Computed values

compound	system	theory	remark	result
Si3Ge (P-4m2) with Ga on 1.56% of the Ge sites (1.9×10²⁰ cm⁻³)	ordered alloy, periodic array of neutral dopants, at the undoped r2SCAN lattice, no spin-orbit coupling	LAK on r²SCAN geometries	not checked against measurements	impurity potential seen by holes 0.08 eV from E_V at a crystal momentum transfer of 0.40 Å⁻¹ (rms matrix element × V_cell) 220 eV Å³
germanium (space group Fd-3m) substitutionally doped with cadmium to 6.8×10²⁰ atoms/cm³ (1.56 atomic percent)	periodic charge-neutral doping, pristine r2SCAN lattice constants, SOC not included, using the L-valley conduction band edge	TASK on r²SCAN geometries	not checked against measurements	impurity potential seen by holes 0.38 eV from E_V at a crystal momentum transfer of 0.55 Å⁻¹ (rms matrix element × V_cell) 200 eV Å³
Mg-doped GaAlAs2 (P-4m2, 1.4×10²¹ cm⁻³, 12.5% of Al sites substituted)	chemically ordered alloy, periodic neutral impurities, r2SCAN lattice of the undoped host, spin-orbit coupling neglected	r2SCAN	not checked against measurements	impurity potential seen by holes 0.23 eV from E_V at a crystal momentum transfer of 0.78 Å⁻¹ (rms matrix element × V_cell) 66 eV Å³
F-43m AlAs host with beryllium incorporated at 1.56% of the aluminum lattice positions (3.4×10²⁰ cm⁻³)	neutral dopants in a periodic supercell, undoped r2SCAN lattice parameters, without SOC	r2SCAN	not checked against measurements	impurity potential seen by holes 0.13 eV from E_V at a crystal momentum transfer of 0.48 Å⁻¹ (rms matrix element × V_cell) 34 eV Å³
GaSb (F-43m) with Ge on 3.12% of the Sb sites (5.5×10²⁰ cm⁻³)	periodic array of neutral dopants, at the undoped r2SCAN+rVV10 lattice, no spin-orbit coupling	LAK on r²SCAN geometries	not checked against measurements	impurity potential seen by holes 0.30 eV from E_V at a crystal momentum transfer of 0.52 Å⁻¹ (rms matrix element × V_cell) 31 eV Å³
Tl-doped Si3Ge (P-4m2, 1.5×10²¹ cm⁻³, 12.5% of Ge sites substituted)	chemically ordered alloy, periodic neutral impurities, r2SCAN lattice of the undoped host, spin-orbit coupling neglected	r2SCAN	not checked against measurements	impurity potential seen by holes 0.34 eV from E_V at a crystal momentum transfer of 0.81 Å⁻¹ (rms matrix element × V_cell) 160 eV Å³